Simulation summary

compound, symmetry, method, result
Mn2Br3F, "C2/m, monoclinic", r²SCAN+U+rVV10 shifted to the HSE06 gap, long-wavelength refractive index 1.80; clamped-ion dielectric permittivity ε(∞) 3.25; refractive index at a wavelength of 589 nm 1.84; birefringence Δn at long wavelengths 0.019; Δn at 589 nm 0.021; νd 32
In2MnSe2S2, "C2, monoclinic", r²SCAN+rVV10, energy separation to the next valence band of the same spin 0.05 eV
TiMnLaCaO6, "Pc, monoclinic", r²SCAN+U, hole effective mass along the b axis 0.64 m0; hole effective mass along a 0.70 m0
Sn4Mg3CaSr2, "P-4m2, tetragonal", r2SCAN, bandgap calculated with spin–orbit coupling (SOC) 0.00 eV
ZrHfSi, "Fmmm, orthorhombic", r2SCAN, avg. Bader charge (Hf) 0.72 e; avg. Bader charge (Zr) 0.95 e; avg. Bader charge (Si) -1.66 e
Sc3CrS6, R-3, r2SCAN, first-neighbor distance r(Cr–S) 2.43 Å; first-neighbor distance r(Sc–S) 2.55 Å
Ni5SbP6O24, "R3, rhombohedral", r²SCAN+U, compression modulus 104 GPa
SrCaC2O6, "Pmc2_1, orthorhombic", r2SCAN, single-crystal elastic constant C11 139 GPa; single-crystal elastic constant C12 26.7 GPa; single-crystal elastic constant C13 66.4 GPa; single-crystal elastic constant C22 154 GPa; single-crystal elastic constant C23 53.1 GPa; single-crystal elastic constant C33 104 GPa